Computed values

We ran PBEsol ΔSCF on r²SCAN+rVV10 geometries on a surface Hf atom (bonded to 6 O and N, and to F of the adsorbate; 1.4 Å below the adsorbate-free surface's top heavy atom) beside reacted XeF2 (split into Xe (with no bond to the surface) and 2 × F (on Hf)) on aminated monoclinic HfO2(001), with 3.8 bridging NH2 and 3.8 bridging OH per nm² (coverage 0.95 per nm²) (remark: its lab check passed, but had no case like this; the surface is metastable, as it has a lower form; other products may be lower; less sure for a transition metal in a compound) and found that its ΔE$_{B}$(Hf 4f7/2) relative to the substrate line is 0.21 eV.